Calculated properties

Calculations on thermal atomic layer deposition of rhodium on Rh(111) from (1,3-butadiene)(cyclopentadienyl)rhodium with CH3CH(CH3)OH as the co-reactant (doses: 10 Pa for 2 s then 100 Pa for 10 s, with 5 s purges) with a mean-field microkinetic model on optB88-vdW//rev-vdW-DF2 (worse than guessing on published processes) (remark: this model missed its lab check; the precursor already loosens a ligand as it lands; the model has no sink for the precursor's carbon, so any that stays limits growth; no growth of Rh, with solid C favoured; that may be false, as this functional puts deposition too far uphill) yield a net Rh growth per cycle at 200 °C of 0.00 atoms/nm² and a net Rh growth per cycle at 300 °C of 0.00 atoms/nm².